compound, symmetry, system, method, remark, ΔEf [eV atom⁻¹]
Ir2Ni4In2C, No. 123, -, LDA, -, -0.08
C6H14N4O4Te2, No. 2, -, SOGGA11, doubtful: it includes the strain energy of another functional's geometry, -0.22
PbFBr, P4/nmm, -, LAK, doubtful: it includes the strain energy of another functional's geometry, -2.12
PNO2F6, No. 12, -, mBEEF, doubtful: it includes the strain energy of another functional's geometry, -1.89
Cu5SnSi, No. 123, -, TPSS, doubtful: it includes the strain energy of another functional's geometry, 0.02
Sn3HfSSe7, Cm, -, rVV10, -, -0.56
Ni3Cu, No. 59, -, PBEsol, -, 0.05
PbHg3S2Se2, No. 25, Aem2 site ordering, LDA, doubtful: it includes the strain energy of another functional's geometry, -0.28